Simulation summary

## layered perovskite Sr2MoO4
r2SCAN results
calculated density: 5.652 g/cc
nearest-neighbor distance averaged over all atoms: 2.135 Å
lattice parameter along the a axis: 3.898 Å
unit-cell edge length c: 12.96 Å
mean Mo-site bond distance (CN = 6): 2.004 Å
expt.: a = 3.92, c = 12.84 Å (K2MgF4 type)

## HfZr3O8 [Pm], -1.2% biaxial strain in the (001) plane
HSE06@PBE results
calculated electronic band gap: 6.3 eV

## LaAgCu [P-6m2]
r2SCAN results
density of states within about 0.2 eV of the Fermi energy: 0.668 states/eV per atom
⟨vF⟩: 5.094 10⁵ m/s

## MgZn3S4 [Pm], -1.2% uniaxial strain along [010]
RPBE results
V/N: 22 Å^3/atom

## Be [P6_3/mmc], at 4 GPa
PBEsol results
density of states within about 0.2 eV of the Fermi energy: 0.057 states/eV per atom
intraband plasma frequency ωp (isotropic average): 5.771 eV
bare in-plane plasma frequency ωp,ab: 6.182 eV
ωp ∥ c: 4.843 eV
orientationally averaged ρλ figure of merit: 18.80 10⁻¹⁶ Ω m²
basal-plane resistivity scaling figure of merit (ρ0λ): 16.73 10⁻¹⁶ Ω m²

## Sn2TeS2Se, atomically thin sheet
MS2 results
remark: doubtful
work function: 5.3 eV

## ZrMnAu [C2/m]
PBEsol results
total magnetic moment per atom: 1.0 μB/atom

## TiSSe, atomically thin sheet, on the lattice of HfSSe
HSE06 results
remark: doubtful
E_vac − E_VBM: 5.9 eV